Computed values

formula & case & functional & remark & shortest bond from adsorbate S to surface Co [Å] & shortest bond from adsorbate F to surface Co [Å] & largest change in S-F bond length on adsorption [Å] \\
\hline
SF4 adsorbed on the bare (0001) facet of Co & intact molecule, surface coverage 1.19 nm^-2 & r²SCAN+rVV10 & at best metastable, as a reacted form is lower in r2SCAN+rVV10 & 2.26 & 2.09 & 0.132 \\